Formula; Space group; System; Method; Cell volume per atom [Å³ per atom]
RuTa8; I4/mmm, #139; (100)-plane biaxial strain: +3%; PBEsol; 17.6